Simulation summary

Q: What does DFT (PBEsol) give for MnFe<sub>3</sub>PdNi (Pm, monoclinic)?
A: The calculated bandgap energy is 0.0 eV.

Q: What does rev-vdW-DF2 give for selenium(VI) oxide (Cmcm, orthorhombic)?
A: The calculated bandgap energy is 1.8 eV.

Task: estimate the PBEsol+DMFT result for BaFePdP2 (F222).
Answer: calculated bandgap energy 0.0 eV

Task: estimate the DFT-LDA result for 1T-vanadium(IV) telluride (spin polarisation off).
Answer: calculated bandgap energy 0.0 eV

Task: estimate the r2SCAN meta-GGA result for Tl2O6BrCl (R3m).
Answer: calculated bandgap energy 4.6 eV

Q: What does revPBE0 give for C<sub>5</sub>H<sub>5</sub>N<sub>3</sub>O (P-1, triclinic)?
A: The calculated bandgap energy is 4.6 eV.

Task: estimate the r2SCAN+D3(BJ) result for ErSeI (Pmmn) (remark: not the ground state).
Answer: calculated bandgap energy 0.2 eV

Q: What does GW (G0W0 from r2SCAN) give for ScAgSe<sub>2</sub> (P3m1, trigonal)?
A: The calculated bandgap energy is 2.4 eV.

Task: estimate the HSE06 hybrid DFT result for BeMgO2 (I-42d).
Answer: calculated bandgap energy 6.5 eV

Task: estimate the HSE06 hybrid DFT result for barium titanium oxide (P3m1, trigonal).
Answer: calculated bandgap energy 3.4 eV
In experiments on BaTiO3 (P4mm), the band gap is 3.3 eV (n-type).

Task: estimate the PBE0 result for C<sub>2</sub>H<sub>5</sub>F<sub>6</sub>N<sub>2</sub>Bi (P2<sub>1</sub>/c, monoclinic).
Answer: calculated bandgap energy 5.3 eV

Task: estimate the GW (G0W0 from PBEsol) result for BaSr3O3 (Ima2).
Answer: calculated bandgap energy 0.7 eV

Task: estimate the HSE06 hybrid DFT result for MgHg2Te3 (P-3m1).
Answer: calculated bandgap energy 0.0 eV

Q: What does DFT (PBEsol) give for Be<sub>2</sub>Hg<sub>3</sub>SSe<sub>4</sub> (R3m, rhombohedral)?
A: The calculated bandgap energy is 0.0 eV.

Task: estimate the DFT (PBEsol) result for CaH2 (P42/mnm).
Answer: calculated bandgap energy 2.6 eV

Q: What does rMS-RPBEl give for PdCr<sub>2</sub>Te<sub>4</sub> (C2/m, monoclinic) (remark: not the ground state)?
A: The calculated bandgap energy is 0.0 eV.

Task: estimate the HSE06 hybrid DFT result for AuCu2GeTe4 (Aem2).
Answer: calculated bandgap energy 0.0 eV

Q: What does HISS give for Ru<sub>5</sub>Co<sub>3</sub> (Im-3m, cubic)?
A: The calculated bandgap energy is 0.0 eV.

Task: estimate the DFT (PBEsol) result for Pd<sub>2</sub>Cu<sub>3</sub>In<sub>3</sub> (P-62m, hexagonal).
Answer: calculated bandgap energy 0.0 eV

Task: estimate the AM05 result for Pd<sub>5</sub>ZnBi (P4/mmm, tetragonal) (under biaxial strain of +3% in the (001) plane, other dimensions fixed).
Answer: calculated bandgap energy 0.0 eV

Task: estimate the r2SCAN meta-GGA result for BClBrI (P2<sub>1</sub>/m, monoclinic) (under biaxial strain of +1% in the (010) plane, other dimensions fixed).
Answer: calculated bandgap energy 3.9 eV

Q: What does HSE06 hybrid DFT give for La<sub>4</sub>Ni<sub>3</sub>PtO<sub>10</sub> (P-1, triclinic) (biaxially strained by -2% in the (001) plane)?
A: The calculated bandgap energy is 2.8 eV.

Task: estimate the PBEsol+D3(BJ) result for C<sub>20</sub>H<sub>14</sub>S<sub>2</sub> (P2<sub>1</sub>/c, monoclinic) (pressure: 3 GPa).
Answer: calculated bandgap energy 0.9 eV

Q: What does r2SCAN meta-GGA give for Ti3Sn (Pmmn)?
A: The calculated bandgap energy is 0.0 eV.

Q: What does HSE06 hybrid DFT give for Cu2HfSSe2 (C2/m) (+2.4% uniaxial strain along [010])?
A: The calculated bandgap energy is 1.6 eV.

Q: What does HSE06 hybrid DFT give for V<sub>5</sub>IrSi<sub>2</sub> (P-4m2, tetragonal)?
A: The calculated bandgap energy is 0.0 eV.

Q: What does DFT-LDA give for C<sub>7</sub>H<sub>6</sub>BrN<sub>3</sub>O<sub>4</sub>S<sub>2</sub> (P1, triclinic)?
A: The calculated bandgap energy is 3.3 eV.

Q: What does HSE06 hybrid DFT give for Hg<sub>3</sub>Zn<sub>3</sub>Se<sub>4</sub>Te<sub>2</sub> (P3m1, trigonal)?
A: The calculated bandgap energy is 0.6 eV.

Task: estimate the MS-B86bl result for FePtPd2 (P3m1) (spins up-up-down-down).
Answer: calculated bandgap energy 0.0 eV

Task: estimate the RS-DDH result for CaSnTeO<sub>6</sub> (P312, trigonal) (+3% [1-100] uniaxial strain, lateral dimensions fixed).
Answer: calculated bandgap energy 5.3 eV

Task: estimate the PBE0 result for BeCuGaSe<sub>3</sub> (Cc, monoclinic) (under biaxial strain of +1% in the (001) plane, other dimensions fixed).
Answer: calculated bandgap energy 2.7 eV

Task: estimate the DSH result for rock-salt YN (Fm-3m) (+2.25% shear strain between [001] and [110]).
Answer: calculated bandgap energy 1.1 eV
As measured, unstrained YN (Fm-3m) has a band gap of 1.5 eV.